We ran r2SCAN with the RPA's correction on B20 CoSi (space group P213) and found that its average E$_{f}$ of a set of vacancies after RPA correction is 1.06 eV.
When Ti2GeSi (space group P21/m) is calculated with r2SCAN with the RPA's correction, the average E$_{f}$ of a set of vacancies after RPA correction is 1.87 eV.
When MnCo7 (space group Fm-3m) is calculated with r2SCAN with the RPA's correction, the average E$_{f}$ of a set of vacancies after RPA correction is 1.51 eV.
We ran r2SCAN with the RPA's correction on YAg (space group Pm-3m) and found that its average E$_{f}$ of a set of vacancies after RPA correction is 1.50 eV.
When ScPd (space group Pm-3m) is calculated with r2SCAN with the RPA's correction, the average E$_{f}$ of a set of vacancies after RPA correction is 1.42 eV.
When L12 CoNi$_{3}$ (space group Pm-3m) is calculated with r2SCAN with the RPA's correction, the average E$_{f}$ of a set of vacancies after RPA correction is 1.63 eV.
We ran r2SCAN with the RPA's correction on hexagonal intermetallic SrPt$_{3}$Al$_{2}$ (space group P6/mmm) and found that its average E$_{f}$ of a set of vacancies after RPA correction is 1.61 eV.